[r²SCAN] Mg8PtAu2 [C2/m, no. 12]: reflectance at a wavelength of 450 nm = 73 %, reflectance at a wavelength of 550 nm = 75 %, reflectance at a wavelength of 633 nm = 69 %, reflectance at a wavelength of 650 nm = 68 %
[r²SCAN] Zr2Pd2Zn [P4/mbm, no. 127]: reflectance at a wavelength of 450 nm = 55 %, reflectance at a wavelength of 550 nm = 54 %, reflectance at a wavelength of 633 nm = 49 %, reflectance at a wavelength of 650 nm = 50 %
[r²SCAN] Pd8Ga2Al [Immm, no. 71]: reflectance at a wavelength of 450 nm = 60 %, reflectance at a wavelength of 550 nm = 61 %, reflectance at a wavelength of 633 nm = 61 %, reflectance at a wavelength of 650 nm = 61 %
[r²SCAN+rVV10] SrZn2Bi2 [Fmmm]: reflectance at a wavelength of 450 nm = 57 %, reflectance at a wavelength of 550 nm = 55 %, reflectance at a wavelength of 633 nm = 51 %, reflectance at a wavelength of 650 nm = 51 %
[r²SCAN] CaRu2Al10 [Cmcm, no. 63]: reflectance at a wavelength of 450 nm = 59 %, reflectance at a wavelength of 550 nm = 59 %, reflectance at a wavelength of 633 nm = 55 %, reflectance at a wavelength of 650 nm = 55 %
[r²SCAN] TaNb4Pt [P2_1/m, no. 11]: reflectance at a wavelength of 450 nm = 57 %, reflectance at a wavelength of 550 nm = 64 %, reflectance at a wavelength of 633 nm = 67 %, reflectance at a wavelength of 650 nm = 67 %
[r²SCAN] SrNbRuAs2 [I-4m2, no. 119]: reflectance at a wavelength of 450 nm = 44 %, reflectance at a wavelength of 550 nm = 38 %, reflectance at a wavelength of 633 nm = 46 %, reflectance at a wavelength of 650 nm = 46 %
[r²SCAN] Zr2Cu2P3 [C2/m, no. 12]: reflectance at a wavelength of 450 nm = 44 %, reflectance at a wavelength of 550 nm = 46 %, reflectance at a wavelength of 633 nm = 47 %, reflectance at a wavelength of 650 nm = 47 %
[r²SCAN] MgPt5Te [P4/mmm, no. 123]: reflectance at a wavelength of 450 nm = 61 %, reflectance at a wavelength of 550 nm = 70 %, reflectance at a wavelength of 633 nm = 69 %, reflectance at a wavelength of 650 nm = 70 %
[r²SCAN] Hf2N [P-3m1, no. 164]: reflectance at a wavelength of 450 nm = 42 %, reflectance at a wavelength of 550 nm = 43 %, reflectance at a wavelength of 633 nm = 41 %, reflectance at a wavelength of 650 nm = 41 %
[r²SCAN] MgZr2Cu2 [P4/mbm, no. 127]: reflectance at a wavelength of 450 nm = 53 %, reflectance at a wavelength of 550 nm = 54 %, reflectance at a wavelength of 633 nm = 58 %, reflectance at a wavelength of 650 nm = 58 %
[r²SCAN+rVV10] Mg3In4Bi5 [C2/m, no. 12]: reflectance at a wavelength of 450 nm = 66 %, reflectance at a wavelength of 550 nm = 66 %, reflectance at a wavelength of 633 nm = 65 %, reflectance at a wavelength of 650 nm = 65 %
[r²SCAN] Sr4Mg3Ga [P4/mmm]: reflectance at a wavelength of 450 nm = 57 %, reflectance at a wavelength of 550 nm = 64 %, reflectance at a wavelength of 633 nm = 56 %, reflectance at a wavelength of 650 nm = 55 %
[r²SCAN+rVV10] BaPtSb2 [Cmcm, no. 63]: reflectance at a wavelength of 450 nm = 43 %, reflectance at a wavelength of 550 nm = 45 %, reflectance at a wavelength of 633 nm = 47 %, reflectance at a wavelength of 650 nm = 47 %
[r²SCAN] LaAl12 [I4/mmm]: reflectance at a wavelength of 450 nm = 83 %, reflectance at a wavelength of 550 nm = 84 %, reflectance at a wavelength of 633 nm = 84 %, reflectance at a wavelength of 650 nm = 84 %
[r²SCAN] ScTi2GaC [P4/mmm, no. 123]: reflectance at a wavelength of 450 nm = 57 %, reflectance at a wavelength of 550 nm = 50 %, reflectance at a wavelength of 633 nm = 49 %, reflectance at a wavelength of 650 nm = 49 %
[r²SCAN+rVV10] ordered LaSe0.75S0.25 [Cmmm, no. 65]: reflectance at a wavelength of 450 nm = 19 %, reflectance at a wavelength of 550 nm = 20 %, reflectance at a wavelength of 633 nm = 49 %, reflectance at a wavelength of 650 nm = 56 %
[r²SCAN] SrCuGaAl [R3m, no. 160]: reflectance at a wavelength of 450 nm = 48 %, reflectance at a wavelength of 550 nm = 42 %, reflectance at a wavelength of 633 nm = 47 %, reflectance at a wavelength of 650 nm = 48 %
[r²SCAN] cubic Laves phase LuCo2 [Fd-3m, no. 227]: reflectance at a wavelength of 450 nm = 58 %, reflectance at a wavelength of 550 nm = 60 %, reflectance at a wavelength of 633 nm = 57 %, reflectance at a wavelength of 650 nm = 57 %
[r²SCAN] SmNi2Si2 [I4/mmm, no. 139]: reflectance at a wavelength of 450 nm = 38 %, reflectance at a wavelength of 550 nm = 34 %, reflectance at a wavelength of 633 nm = 47 %, reflectance at a wavelength of 650 nm = 48 %
[r²SCAN+rVV10] MgAuBi [F-43m, no. 216]: reflectance at a wavelength of 450 nm = 53 %, reflectance at a wavelength of 550 nm = 46 %, reflectance at a wavelength of 633 nm = 43 %, reflectance at a wavelength of 650 nm = 43 %
[r²SCAN] MoNiRh [Imm2]: reflectance at a wavelength of 450 nm = 65 %, reflectance at a wavelength of 550 nm = 64 %, reflectance at a wavelength of 633 nm = 65 %, reflectance at a wavelength of 650 nm = 66 %
[r²SCAN] Y3RhAg [C2/m, no. 12]: reflectance at a wavelength of 450 nm = 44 %, reflectance at a wavelength of 550 nm = 48 %, reflectance at a wavelength of 633 nm = 53 %, reflectance at a wavelength of 650 nm = 55 %
[r²SCAN] LaMgAuSi2 [I-4m2, no. 119]: reflectance at a wavelength of 450 nm = 49 %, reflectance at a wavelength of 550 nm = 49 %, reflectance at a wavelength of 633 nm = 47 %, reflectance at a wavelength of 650 nm = 47 %